- rhombohedral Au2AgY4 (space group R-3m): r2SCAN meta-GGA Y 4d PDOS at EF (states/eV/Y atom) 1.05, Ag 4d PDOS at EF (states/eV/Ag atom) 0.093, Au 5d PDOS at EF (states/eV/Au atom) 0.087